Q: What does DFT-r2SCAN give for orthorhombic Ta5W6Mo (space group Immm, no. 71)?
A: The number of 5d electrons per tantalum atom in filled states is 4.0, the barycentre of the filled part of the Ta 5d band referenced to the Fermi energy is -2.20 eV, the number of 5d electrons per tungsten atom in filled states is 5.0, the barycentre of the filled part of the W 5d band referenced to the Fermi energy is -2.15 eV, the number of 4d electrons per molybdenum atom in filled states is 5.2 and the barycentre of the filled part of the Mo 4d band referenced to the Fermi energy is -2.49 eV.

Task: estimate the r²SCAN+rVV10 result for orthorhombic C2H5ClZn (space group Pbca, no. 61).
Answer: number of 3d electrons per zinc atom in filled states 10, centroid of the occupied Zn 3d PDOS (E_VBM = 0) -5.65 eV, number of 2p electrons per carbon atom in filled states 3.5, centroid of the occupied C 2p PDOS (E_VBM = 0) -3.37 eV, number of 1s electrons per hydrogen atom in filled states 0.7 and centroid of the occupied H 1s PDOS (E_VBM = 0) -4.34 eV

Task: estimate the r²SCAN+U result for NaPbMnO4 (space group Imma).
Answer: number of 2p electrons per oxygen atom in filled states 5.0 and centroid of the occupied O 2p PDOS (E_VBM = 0) -2.83 eV

Q: What does DFT-r2SCAN give for tetragonal Ba2Ga5Ge3 (space group P-4m2, no. 115)?
A: The number of 4s electrons per germanium atom in filled states is 1.4, the barycentre of the filled part of the Ge 4s band referenced to the Fermi energy is -8.66 eV, the number of 4p electrons per germanium atom in filled states is 2.9 and the barycentre of the filled part of the Ge 4p band referenced to the Fermi energy is -3.63 eV.

Task: estimate the DFT-r2SCAN result for Ba2Au6Ga (space group P-3m1).
Answer: number of 4p electrons per gallium atom in filled states 2.5 and barycentre of the filled part of the Ga 4p band referenced to the Fermi energy -3.05 eV

Task: estimate the DFT-r2SCAN result for monoclinic La3Pt4Al7 (space group C2/m, no. 12).
Answer: number of 5d electrons per lanthanum atom in filled states 2.3, barycentre of the filled part of the La 5d band referenced to the Fermi energy -2.77 eV, number of 4f electrons per lanthanum atom in filled states 0.2, barycentre of the filled part of the La 4f band referenced to the Fermi energy -2.16 eV, number of 5d electrons per platinum atom in filled states 9.0 and barycentre of the filled part of the Pt 5d band referenced to the Fermi energy -3.86 eV

Task: estimate the DFT-r2SCAN result for orthorhombic La2In2Si (space group Cmcm, no. 63).
Answer: number of 5d electrons per lanthanum atom in filled states 2.1, barycentre of the filled part of the La 5d band referenced to the Fermi energy -1.71 eV, number of 4f electrons per lanthanum atom in filled states 0.1, barycentre of the filled part of the La 4f band referenced to the Fermi energy -1.43 eV, number of 5s electrons per indium atom in filled states 1.0 and barycentre of the filled part of the In 5s band referenced to the Fermi energy -6.17 eV

Q: What does r²SCAN+rVV10 give for RbTlMoS4 (space group Cmcm)?
A: The number of 4p electrons per rubidium atom in filled states is 6.0, the centroid of the occupied Rb 4p PDOS (E_VBM = 0) is -10.45 eV, the number of 6s electrons per thallium atom in filled states is 1.9, the centroid of the occupied Tl 6s PDOS (E_VBM = 0) is -4.26 eV, the number of 6p electrons per thallium atom in filled states is 0.9 and the number of 4d electrons per molybdenum atom in filled states is 4.9.

Task: estimate the DFT-r2SCAN result for Sr2ZrTiO6 (space group I4/m).
Answer: number of 4d electrons per zirconium atom in filled states 1.8, centroid of the occupied Zr 4d PDOS (E_VBM = 0) -2.94 eV, number of 3d electrons per titanium atom in filled states 1.9, centroid of the occupied Ti 3d PDOS (E_VBM = 0) -3.00 eV, number of 2p electrons per oxygen atom in filled states 5.1 and centroid of the occupied O 2p PDOS (E_VBM = 0) -1.89 eV

Q: What does DFT-r2SCAN give for Cs4Zn3F10 (space group Cmce)?
A: The number of 5p electrons per cesium atom in filled states is 5.9, the centroid of the occupied Cs 5p PDOS (E_VBM = 0) is -5.32 eV, the number of 3d electrons per zinc atom in filled states is 10, the centroid of the occupied Zn 3d PDOS (E_VBM = 0) is -2.89 eV, the number of 2p electrons per fluorine atom in filled states is 5.8 and the centroid of the occupied F 2p PDOS (E_VBM = 0) is -1.94 eV.

Q: What does r²SCAN+rVV10 give for monoclinic C12H8Cl2N2 (space group P21/c, no. 14)?
A: The number of 2p electrons per carbon atom in filled states is 2.8, the centroid of the occupied C 2p PDOS (E_VBM = 0) is -4.94 eV, the number of 1s electrons per hydrogen atom in filled states is 0.7, the centroid of the occupied H 1s PDOS (E_VBM = 0) is -5.95 eV, the number of 2p electrons per nitrogen atom in filled states is 3.2 and the centroid of the occupied N 2p PDOS (E_VBM = 0) is -4.06 eV.

Task: estimate the r²SCAN+rVV10 result for rhombohedral Y2InAs (space group R-3m, no. 166).
Answer: number of 4d electrons per yttrium atom in filled states 2.0, number of 5s electrons per indium atom in filled states 1.3, barycentre of the filled part of the In 5s band referenced to the Fermi energy -5.18 eV, number of 5p electrons per indium atom in filled states 2.2, barycentre of the filled part of the In 5p band referenced to the Fermi energy -1.30 eV and number of 4s electrons per arsenic atom in filled states 1.5

Q: What does r²SCAN+rVV10 give for monoclinic C12H14CdN4O7S (space group Cc, no. 9)?
A: The number of 2p electrons per nitrogen atom in filled states is 2.6, the centroid of the occupied N 2p PDOS (E_VBM = 0) is -6.00 eV, the number of 1s electrons per hydrogen atom in filled states is 0.6, the centroid of the occupied H 1s PDOS (E_VBM = 0) is -5.66 eV, the number of 3p electrons per sulfur atom in filled states is 4.0 and the centroid of the occupied S 3p PDOS (E_VBM = 0) is -2.56 eV.

Q: What does DFT-r2SCAN give for BaAgIn2Sn (space group I4mm)?
A: The number of 5p electrons per indium atom in filled states is 2.2, the barycentre of the filled part of the In 5p band referenced to the Fermi energy is -2.97 eV, the number of 5s electrons per tin atom in filled states is 1.5, the barycentre of the filled part of the Sn 5s band referenced to the Fermi energy is -7.33 eV, the number of 5p electrons per tin atom in filled states is 3.2 and the barycentre of the filled part of the Sn 5p band referenced to the Fermi energy is -2.44 eV.

Task: estimate the DFT-r2SCAN result for tetragonal Ni7As2Te (space group I4/mmm, no. 139).
Answer: number of 5s electrons per tellurium atom in filled states 1.7, barycentre of the filled part of the Te 5s band referenced to the Fermi energy -13.71 eV, number of 5p electrons per tellurium atom in filled states 4.2 and barycentre of the filled part of the Te 5p band referenced to the Fermi energy -6.21 eV

Task: estimate the DFT-r2SCAN result for Zn2(SeO3)F2 (space group Pnma).
Answer: number of 2p electrons per fluorine atom in filled states 5.8 and centroid of the occupied F 2p PDOS (E_VBM = 0) -3.50 eV